Calculated properties

We ran r2SCAN+rVV10 on the reaction InMe3 → InMe2* + Me* (dissociative adsorption) on bare InAs(110) (1.57 nm² cell) and found that its length of the newly formed In-As bond in the product is 2.61 Å and its length of the newly formed C-In bond in the product is 2.17 Å.